Simulation summary

crystal & symmetry & system & method & remark & ΔH$_f$ [eV per atom] \\
\hline
Ti$_2$MoWC$_2$ (titanium molybdenum tungsten carbide) & P3m1 & SL with (m, n) = (2, 2) & MACE-MPA-0 (machine-learned potential) & - & -0.50 \\
Sc$_2$AlGaN$_4$ (scandium aluminum gallium nitride) & P4/mmm & SL with (m, n) = (1, 1) & SevenNet-0 (machine-learned potential) & - & -1.24 \\
CsVI$_3$ (cesium vanadium iodide) & P6$_3$/mmc & - & DFT-PBEsol & - & -1.09 \\
RbNbO$_3$ (rubidium niobium oxide) & P4mm & - & SCAN & doubtful: it includes the strain energy of another functional's geometry & -2.78 \\
Al$_2$As$_3$Ga$_2$Sb & C2 & - & DFT-PBEsol & - & -0.29 \\
CGePb$_2$ & R3m & - & optB88-vdW & doubtful: it includes the strain energy of another functional's geometry & 1.01 \\
In$_4$AlGaSb$_6$ (indium aluminum gallium antimonide) & P3m1 & SL with (m, n) = (1, 1) & DFT-PBE & - & -0.12 \\
TaNbRe$_2$ intermetallic & C2/m & - & MACE-MPA-0 (machine-learned potential) & - & -0.18 \\